First-principles data

At the GAM level, a selenium dopant on a sulfur site in Ag2HgGeS4 (#121) (1 out of 16) (remark: doubtful: it includes the strain energy of another functional's geometry) shows an energy of substitution of 0.11 eV.
According to TM, a sulfur dopant on a selenium site (site 1 of 2) in Pd3Se4 (palladium selenide) (#166) (1 out of 16) (remark: doubtful: it includes the strain energy of another functional's geometry) has an energy of substitution of 0.12 eV.
At the hybrid DFT (HSE06) level, Co substituting for Ni in Hf2TiNi4Si4 (Immm) (1 in 12) shows an energy of substitution of 0.68 eV.
According to BEEF-vdW, a gold dopant on a mercury site (site 3 of 3) in Cd2Hg3Zn2Te7 (cadmium mercury zinc telluride) (#1) (1 out of 6) (remark: doubtful: it includes the strain energy of another functional's geometry) has an energy of substitution of 0.49 eV.
According to rVV10, an arsenic dopant on a selenium site (next to 3 Pt) in Sn4PtS8Se2 (#156) (1 out of 6) has an energy of substitution of 0.52 eV.
At the DFT (PBEsol) level, a tin dopant on a palladium site in B2 MnPd (#221) (1 out of 16) (remark: not the ground state; doubtful) shows an energy of substitution of 0.53 eV.
According to PET-OMat-S (machine-learned potential), Cu substituting for Ag (next to 5 Ag, 4 Au and 3 In) in Au2Ag3In2 (C2/m) (1 in 12) has an energy of substitution of 0.25 eV.
According to PET-MAD-S 1.6 (machine-learned potential), Na substituting for In (6-fold site) in Pt2In3 (P-3m1) (1 in 18) has an energy of substitution of 0.12 eV.
According to PET-OMat-S (machine-learned potential), a hafnium dopant on a vanadium site in intermetallic VMo7 (#166) (1 out of 4) has an energy of substitution of 0.16 eV.
At the hybrid DFT (HSE06) level, Hg substituting for Al (site 4 of 6) in IrPtNi4Al6 (P1) (1 in 18) shows an energy of substitution of 2.33 eV.
At the DFT (r2SCAN) level, Sn substituting for Al in Nb2WAlC2 (P63mc) (1 in 8) shows an energy of substitution of 0.98 eV.
At the DFT (r2SCAN) level, a cobalt dopant on a tantalum site in TaSi2 (tantalum silicide) (#153) (1 out of 9) shows an energy of substitution of 2.39 eV.
At the SCAN+rVV10 level, an yttrium dopant on an antimony site (site 1 of 2) in hexagonal GeSb4Te7 (1 out of 12) (remark: doubtful: it includes the strain energy of another functional's geometry) shows an energy of substitution of -3.34 eV.
At the MACE-MPA-0 (machine-learned potential) level, a cobalt dopant on a manganese site in intermetallic MnPd3Al4 (#123) (1 out of 4) shows an energy of substitution of -0.52 eV.
According to DFT (PBEsol), a titanium dopant on a zirconium site (site 2 of 2) in CaSc2Zr3N6 (calcium scandium zirconium nitride) (#2) (1 out of 9) has an energy of substitution of 0.59 eV.
According to DFT (r2SCAN), a cadmium dopant on an aluminum site in cubic Laves phase YbAl2 (1 out of 16) (remark: doubtful) has an energy of substitution of 0.51 eV.
According to DFT (r2SCAN), As substituting for N in Ti6CN2 (P42/mnm) (1 in 8) has an energy of substitution of 4.52 eV.
According to MACE-MPA-0 (machine-learned potential), a tin dopant on a phosphorus site (4-fold site) in MgP2 (magnesium phosphide) (#64) (1 out of 24) has an energy of substitution of 0.88 eV.
At the DFT (PBEsol) level, In substituting for Hg in BeHgS2 (P-4m2) (1 in 8) shows an energy of substitution of 0.37 eV.
At the hybrid DFT (HSE06) level, an antimony dopant on a germanium site (next to 3 Ge and 1 Si) in ordered Si0.5Ge0.5 (#36) (1 out of 18) (remark: doubtful: it includes the strain energy of another functional's geometry) shows an energy of substitution of 0.94 eV.
According to DFT (PBEsol), a silicon dopant on a gallium site in Sc5Ga2Te (scandium gallium telluride) (#69) (1 out of 8) has an energy of substitution of -0.58 eV.
At the DFT (PBEsol) level, Co substituting for Ni (site 2 of 2) in TiNi4Al5 (P4/mmm) (1 in 16) shows an energy of substitution of 0.23 eV.
At the r2SCAN+D3(BJ) level, a bromine dopant on a sulfur site (site 1 of 3) in Cu2CdSnS4 (copper cadmium tin sulfide) (#31) (1 out of 16) shows an energy of substitution of 0.73 eV.
At the DFT (r2SCAN) level, Pd substituting for Rh in Ir4Rh (C2/m) (1 in 6) shows an energy of substitution of 0.53 eV.